When a substitutional fluorine impurity at the oxygen site (F_{O}) (2-fold site) in tetragonal Na3NO3 (I4cm, tetragonal) (8.33% F) is calculated with PBEsol, the mean separation between the doped site and its nearest neighbour (NN) is 2.219 Å and the per-atom volume change ΔV/V_0 is 2.361 %.
When Ni substituting for Zn in MgCdZnO3 (Cm) (1 in 6) is calculated with PBEsol+U, the net spin magnetisation per cell is 2 μB and the max. atomic spin moment m_s is 1.712 μB.